Simulation summary

formula & system & method & remark & ¹³C Fermi contact term a [MHz] & anisotropic ¹³C HFC A_aniso (A∥ = A_iso + 2A_aniso) [MHz] \\
\hline
4H-SiC & carbon self-interstitial, 4H polytype, charge 0, spin 1, about Cs symmetry, nucleus: C with 1 C at 1.36 Å and 2 Si at 1.78 Å, part of the defect and with the most spin & r2SCAN on HSE06 geometries & in a test radical the isotropic part was over 25% off the all-electron value & 44.9 & 27.6 \\